DFT (r2SCAN) run on Pd2AgSe [Cmcm] finished: reflectance (λ = 450 nm) = 53 %, reflectance (λ = 550 nm) = 52 %, reflectance (λ = 633 nm) = 53 %, reflectance (λ = 650 nm) = 54 %